formula	symmetry	case	theory	result
Y3GeN2	P63/mmc	-	HSE	computed band gap 0.00 eV
Bi2ZnSr	I4/mmm	(103) surface plane	r2SCAN+rVV10	work function 3.31 eV